First-principles data

compound, case, theory, remark, stable charge with the Fermi level at the VBM of amorphous ZrO2 [e], stable charge with the Fermi level at the CBM of amorphous ZrO2 [e]
an O vacancy near the interface of amorphous ZrO2 on amorphous Al2O3, "0.6 Å into the amorphous ZrO2 from interface 2, at a site bonded to 1 Al + 3 Zr", HISS, one site in one model; shallow levels aren't counted; a nearby site is lower; a lower state of another sort isn't counted; a lower structure may be missing, 2, 0.00
missing O atom near the interface of amorphous ZrO2 with amorphous SiO2, "a-ZrO2 side, 5.6 Å from interface 1, site with 3 Zr nearest neighbors", HSE, one site in one model; shallow levels aren't counted; a lower structure may be missing, 2, 0.00